Within r2SCAN+rVV10, the reaction O-H* + CoCp2 → O-Co(C5H5)* + CpH (CoCp2 = bis(cyclopentadienyl)cobalt) on amorphous HfO2 surface with an OH density of 6.7 nm⁻² (in-plane cell area 1.19 nm²) (remark: not checked against measurements; one patch of a glass that a learned potential made) is found to have a reaction energy (from the separated reactants to the adsorbed products) of -0.48 eV.